DFT results

Experiment gives MgCl2 (R-3m) a band gap of 9.2 eV. When tetragonal MgCl$_{2}$ (anhydrous magnesium chloride) (P4$_{2}$/mnm) is calculated with DFT (r2SCAN), the calculated smallest direct gap is 5.568 eV.

When HfPtS4 (P2/m) is calculated with PBE+D3(BJ), the density is 6.999 g/cm³, the mean distance to the nearest neighbour is 2.445 Å, the lattice constant a is 5.635 Å, the lattice constant b is 3.595 Å, the lattice constant c is 5.881 Å and the β of the conventional cell is 92.21 °.